Simulation summary

Formula	Space group	Functional	Longitudinal sound speed in the polycrystalline material [km s⁻¹]	Shear sound speed (polycrystalline) [km s⁻¹]	Debye temperature from elastic constants [K]
GaAl3P2Sb2	Amm2	GGA-PBEsol	5.451	3.066	350.2